First-principles data

r2SCAN+rVV10 with HSE06 band edges run on vertical ZrNBr/SnS heterostructure of monolayers finished: barrier height for electrons going from SnS to ZrNBr = -1.49 eV
HSE06+SOC run on junction between Hg0.25Cd0.6875Mg0.0625Te and InP0.125Sb0.875 on a (110) InSb substrate (remark: a layer has next to no gap) finished: barrier height for holes going from Hg0.25Cd0.6875Mg0.0625Te to InP0.125Sb0.875 = -0.524 eV, theoretical Eg(Hg0.25Cd0.6875Mg0.0625Te) = 0.887 eV, theoretical Eg(InP0.125Sb0.875) = -0.0930 eV
HSE06 with r2SCAN's spin-orbit shift run on vertical BiOCl/In2Se3-down heterostructure of monolayers finished: theoretical Eg(In2Se3-down) = 1.50 eV, theoretical Eg(BiOCl) = 3.51 eV
DFT (r2SCAN) run on AlBaLiF6 (P21/c, no. 14) finished: minimum matching area on Ge(001) within 2% lattice mismatch = 193 Å², misfit strain for the best simple lattice match to Ge(001) = 11.5 %
r2SCAN+rVV10 run on cubic SmRh(100)/cubic KI(100) finished: shortest nearest-neighbour distance across the interface = 2.86 Å, interface dipole barrier = 1.77 eV
DFT (r2SCAN) run on LaPt2Al5 (Immm) finished: net spin moment = 0.0 μB/atom
r2SCAN+rVV10 run on Nb(110)/ML HfS2 (remark: the sheet didn't stay whole) finished: unrelaxed work of separation W_sep = 2.54 J/m2, monolayer–substrate separation = 1.98 Å, work function Φ of the contact = 4.70 eV, E_vac(with sheet) − E_vac(without sheet) = 0.334 eV
r2SCAN+rVV10 run on Fm-3m Ag(100) on R-3m CuGaO2(01-12) (remark: this method failed a lab check: work of separation) finished: ideal work of separation (W_sep) = 1.00 J/m2
r2SCAN+rVV10 with HSE06 band edges run on orthorhombic ScAlN2(110) [wurtzite (10-10)]/cubic BeTe(110) heterojunction finished: barrier height for holes going from ScAlN2 to BeTe = -2.33 eV, barrier height for electrons going from BeTe to ScAlN2 = -0.509 eV
r2SCAN+rVV10 run on tetragonal HfO2(100)/cubic Ca2Nb2O7(110), lattice match 2 finished: ideal work of separation (W_sep) = 1.90 J/m2, shortest nearest-neighbour distance across the interface = 1.94 Å, interface dipole barrier = -0.795 eV
r2SCAN+rVV10 run on Cmce Ga(001) on Fd-3m C(111) finished: shortest nearest-neighbour distance across the interface = 2.01 Å
r2SCAN+rVV10 run on cubic TbTe(100)/trigonal Ti3O(0001) finished: ideal work of separation (W_sep) = 2.11 J/m2, shortest nearest-neighbour distance across the interface = 2.74 Å, CPD = -1.37 eV
r2SCAN+rVV10 with HSE06 band edges run on orthorhombic Ag2SO4(011)/cubic Ag3PO4(110) heterojunction finished: barrier height for holes going from Ag2SO4 to Ag3PO4 = -1.11 eV, barrier height for electrons going from Ag3PO4 to Ag2SO4 = 0.283 eV
r2SCAN+rVV10 run on cubic perovskite-type KTaO3(110) with an Au(001) overlayer finished: equilibrium interfacial distance d0 = 2.08 Å
r2SCAN+rVV10 run on Ta-ended TaN(10−11) (tungsten carbide type) with a Sn(100) overlayer finished: separation work = 2.93 J/m2, adhesion work (no more than twice the surface energy of the metal) = 1.19 J/m2, wetting angle θ = 0 °, equilibrium interfacial distance d0 = 2.41 Å
r2SCAN+rVV10 with HSE06 band edges run on rhombohedral BaSnF6(10-10)/tetragonal WO3(001) heterojunction finished: barrier height for holes going from BaSnF6 to WO3 = -3.21 eV, barrier height for electrons going from WO3 to BaSnF6 = 2.88 eV
r2SCAN+rVV10 run on scheelite-type LiYF4(101) with a Pd(111) overlayer (remark: this method failed a lab check: a work of adhesion's change between two substrates) finished: separation work = 0.500 J/m2, adhesion work (no more than twice the surface energy of the metal) = 0.503 J/m2, wetting angle θ = 137 °
r2SCAN+rVV10 with HSE06 band edges run on Fm-3m Rb2SnCl6(110) on F-43m GaAs(110) finished: barrier height for holes going from Rb2SnCl6 to GaAs = -3.10 eV, barrier height for electrons going from GaAs to Rb2SnCl6 = -0.629 eV
r2SCAN+rVV10 run on TiO2(001) (anatase type) with a Cu(111) overlayer (remark: this method failed a lab check: a work of adhesion's change between two substrates) finished: separation work = 1.11 J/m2, adhesion work (no more than twice the surface energy of the metal) = 1.11 J/m2, wetting angle θ = 114 °
r2SCAN+rVV10 with HSE06 band edges run on BaO-ended cubic perovskite-type BaZrO3(001) with an Ir(111) overlayer finished: φBn = 2.44 eV
r2SCAN+rVV10 with HSE06 band edges run on Fm-3m Ag(111) on Fm-3m Rb2O(111) (remark: this method failed a lab check: a barrier's change between two metals on one substrate) finished: φBn = 2.03 eV, φBp = 0.721 eV
r2SCAN+rVV10 with HSE06 band edges run on InOCl on PtSe2 (remark: this method failed a lab check: barrier for holes) finished: barrier height for holes going from PtSe2 to InOCl = 2.84 eV
DFT (r2SCAN) run on ScCu2Zn4 (I4/mmm) finished: bulk modulus B0 = 112 GPa
r2SCAN+rVV10 with HSE06 band edges run on tetragonal BiOBr(001)/cubic PbTiO3(100) heterojunction finished: barrier height for holes going from BiOBr to PbTiO3 = -2.24 eV, barrier height for electrons going from PbTiO3 to BiOBr = -2.15 eV
r2SCAN+rVV10 with HSE06 band edges run on trigonal HfS2(0001)/monoclinic In2Si2O7(010) heterojunction finished: barrier height for holes going from HfS2 to In2Si2O7 = 0.282 eV, barrier height for electrons going from In2Si2O7 to HfS2 = -2.65 eV
DFT (r2SCAN) run on La2Ir2Si (C2/c) finished: mean atomic volume = 22 Å³ per atom
r2SCAN+rVV10 with HSE06 band edges run on trigonal Te(10-10)/orthorhombic InVO4(011) heterojunction, lattice match 2 finished: barrier height for holes going from Te to InVO4 = 2.96 eV, barrier height for electrons going from InVO4 to Te = -1.28 eV
DFT (r2SCAN) run on ZnTi4N2 (Cmcm, no. 63) finished: formation energy from the elements = -1.3 eV per atom
r2SCAN+rVV10 run on C2/m Al2O3(100) on Amm2 BaTiO3(010), fit 3 finished: ideal work of separation (W_sep) = 0.975 J/m2, shortest nearest-neighbour distance across the interface = 1.86 Å, interface dipole barrier = 1.43 eV
r2SCAN+rVV10 run on trigonal GeO2(10-10)/hexagonal AlN(11-20) finished: ideal work of separation (W_sep) = 3.31 J/m2, shortest nearest-neighbour distance across the interface = 1.81 Å, interface dipole barrier = 1.43 eV
r2SCAN+rVV10 run on cubic TaN(100)/cubic Cu(100), lattice match 4 finished: ideal work of separation (W_sep) = 2.27 J/m2, shortest nearest-neighbour distance across the interface = 2.07 Å, CPD = -1.41 eV
r2SCAN+rVV10 run on cubic Ag(100)/tetragonal TiAl(110), lattice match 4 finished: ideal work of separation (W_sep) = 2.33 J/m2, shortest nearest-neighbour distance across the interface = 2.53 Å, CPD = 0.103 eV